Computed values

Formula, Symmetry, Case, Method, Remark, Result
isolated slab with 12 metal-atom layers built from bulk P42/nmc HfO2 in the (112) orientation, -, "Miller indices referred to a 3.6 × 3.6 × 5.2 Å cell, clean surface, symmetry-constrained", r2SCAN on r2SCAN+rVV10 geometries, not checked against measurements; keeps its phase only while its symmetry is held, surface energy (mean of both faces) 1.84 J m-2; energy difference E − E_m (m: bulk monoclinic P21/c phase) 495.8 meV per cation; absolute difference in E_vac between the top and bottom surfaces 0.00 eV
free-standing rock-salt (Fm-3m) MgO(110) slab with 9 cation layers, -, no adsorbates, HSE06 on r2SCAN+rVV10 geometries, not checked against measurements, surface energy (mean of both faces) 2.40 J m-2; energy relative to the bulk rock salt (Fm-3m) phase 413.4 meV per cation; absolute difference in E_vac between the top and bottom surfaces 0.00 eV
free-standing (110)-cut membrane of rutile-structured GeO2 (P42/mnm) comprising 4 cationic layers, -, "2 by 1 cell, each surface having taken up 1 H2O for every 36 Å²", one-shot HSE06 on r2SCAN+rVV10 orbitals and geometries, the same calculation in r2SCAN+rVV10 missed its lab check, "surface energy (mean of both faces, relative to the crystal and free H2O at 0 K) 0.47 J m-2; energy of adsorption on the initially bare film, per H2O (negative when energetically favoured) -1.234 eV"
"6-cation-layer α-Al2O3(11-20) slab (corundum, R-3c) in vacuum", -, "Miller indices refer to a 4.8 × 4.8 × 13.0 Å cell, 1 O per 36 Å² cell on each surface replaced by 2 F each", LDA on r2SCAN+rVV10 geometries, not checked against measurements, "surface energy (mean of both faces, relative to the crystal and free HF and H2O at 0 K) 0.90 J m-2; energy relative to the bulk α (corundum, R-3c) phase and free HF and H2O at 0 K 165.8 meV per cation; energy of the exchange reaction between the bare film and HF, evolving H2O, per O replaced by 2 F (negative if exothermic) -3.345 eV; absolute difference in E_vac between the top and bottom surfaces 0.00 eV"
a free-standing (100) film of 6 cation layers cut from antipolar orthorhombic (Pbca) ZrO2, -, "indexed on a 10.1 × 5.3 × 5.1 Å cell, with 2 × (O replaced by NH) on each face per 27 Å² cell", PBEsol on r2SCAN+rVV10 geometries, not checked against measurements, "surface energy (mean of both faces, relative to the crystal and free NH3 and H2O at 0 K) 2.68 J m-2; energy with respect to the bulk monoclinic (P21/c) phase and isolated NH3 and H2O molecules at 0 K 788.3 meV per cation; bulk energy difference ΔE, parent phase minus monoclinic (P21/c) phase 41.0 meV per cation; surface functionalization energy per O replaced by NH (from the bare film, reactant NH3, byproduct H2O, negative if downhill) 0.800 eV"
orthorhombic Rh2Si(101), "Pnma, orthorhombic", "outer planes as cut: Rh/Si/Rh/Rh at depths of 0.0/0.4/0.6/0.8 Å, axes: 5.5 × 3.9 × 7.4 Å", rev-vdW-DF2, not checked against measurements, surface energy 2.50 J m-2
"free-standing Hf0.5Zr0.5O2 slab (parent phase: polar orthorhombic Pca21, orientation: (111), cation layers: 5)", -, "c as the polar axis, Hf and Zr alternating plane by plane, 45 Å² slab cell carrying 1 added Cl⁻ on its positive face and the same number of added H⁺ on its negative face", LDA on r2SCAN+rVV10 geometries, not checked against measurements, "surface energy (mean of both faces, relative to the crystal and free HCl at 0 K) 1.08 J m-2; excess energy over the bulk monoclinic (P21/c) polymorph and free HCl molecules at 0 K 350.7 meV per cation; bulk energy difference ΔE, parent phase minus monoclinic (P21/c) phase 43.3 meV per cation; adsorption energy ΔE_ads of HCl on the bare slab, normalized per pair of surface charges added (negative if stabilizing) -2.862 eV"
a free-standing (110) film of 4 cation layers cut from α-PbO2-type (Pbcn) TiO2, -, "indexed on a 4.5 × 5.5 × 4.9 Å cell, bare", one-shot HSE06 on r2SCAN+rVV10 orbitals and geometries, not checked against measurements, surface energy (mean of both faces) 1.00 J m-2
cubic TiN(301), "Fm-3m, cubic", unreconstructed (100) vicinal, DFT-PBEsol, not checked against measurements, surface energy 2.05 J m-2
tetragonal ZrAl3(103), "I4/mmm, tetragonal", "outer planes as cut: Al/Zr/Al/Al at depths of 0.0/0.5/0.8/1.2 Å, axes: 4.0 × 4.0 × 17.3 Å", RPBE//rev-vdW-DF2, not checked against measurements, surface energy (at mid-range chemical potentials) 1.74 J m-2
tetragonal Al3Ta(101), "I4/mmm, tetragonal", "outer planes as cut: Al/Al/Al/Ta at depths of 0.0/0.9/1.8/2.6 Å, axes: 3.8 × 3.8 × 8.6 Å", RPBE//rev-vdW-DF2, not checked against measurements, surface energy (at mid-range chemical potentials) 1.52 J m-2
CoSi2(553), -, "CaF₂ structure, non-reconstructed, cut off-axis from (111), complete Si–Co–Si sandwich atop each terrace, step-edge termination with the third lowest PBEsol energy midway between the Si-rich and Co-rich limits, fewest neighbors on Co (4), 1 fewer Si per edge repeat than bulk and terraces account for", LDA on rescaled PBEsol geometries, not checked against measurements, surface energy (chemical potentials midway between the pure elements' limits) 2.28 J m-2
cubic NiAl, "Pm-3m, cubic", "(3 -1 1) facet, unreconstructed, vicinal to Al-ended (100), third lowest-energy edge termination in PBEsol at midway chemical potentials, whose least coordinated atom is Al with 4 neighbours, with 1 more Al atom per period than the crystal and its terraces would have", r2SCAN+rVV10 on rescaled PBEsol geometries, "not checked against measurements; run without spin, though a magnetic state lies lower", surface energy (chemical potentials midway between the pure elements' limits) 2.95 J m-2
a free-standing (11-20) film of 8 cation layers cut from wurtzite (P63mc) ZnO, -, bare, r2SCAN+rVV10, not checked against measurements, "surface energy (mean of both faces) 1.35 J m-2; E − E_bulk(wurtzite, P63mc) 306.6 meV per cation; absolute difference in E_vac between the top and bottom surfaces 0.01 eV"
tetragonal Pt2Si(213), "I4/mmm, tetragonal", "outer planes as cut: Pt/Pt/Si/Pt at depths of 0.0/0.7/1.0/1.3 Å, axes: 4.0 × 4.0 × 6.0 Å", rev-vdW-DF2, not checked against measurements, surface energy (at mid-range chemical potentials) 2.05 J m-2; surface energy (Si-poor limit) 1.89 J m-2; surface energy (Si-rich limit) 2.22 J m-2
Al, Fm-3m, "(3 -1 1) surface, unreconstructed, vicinal to (100)", r2SCAN+rVV10 on rescaled PBEsol geometries, not checked against measurements, surface energy 1.30 J m-2